Task: estimate the PW91 result for InAuP₂ (P4̄m2, No. 115) (lattice parameters set to InGaP₂ values).
Answer: wavenumber of the lowest-lying optical phonon at the Brillouin zone centre (negative if imaginary) 54.41 cm-1

Q: What does LDA give for InGaPSb (P3m1, No. 156)?
A: The wavenumber of the lowest-lying optical phonon at the Brillouin zone centre (negative if imaginary) is 43.36 cm-1.